Simulation summary

formula	case	functional	remark	isotropic ¹²⁵Te hyperfine coupling a [MHz]	axial ¹²⁵Te hyperfine coupling b (A∥ = a + 2b) [MHz]
cubic gallium phosphide	vacancy–Te complex (VP–TeP), charge +1, spin 1/2, about C1 symmetry, nucleus: Te with 4 Ga at 2.62 to 2.89 Å, part of the defect, 4.24 Å from the atom with the most spin	HSE	this charge is never the stable one; the isotropic part lacks core polarization; in a test radical the isotropic part was over 25% off the all-electron value	-139	-14.1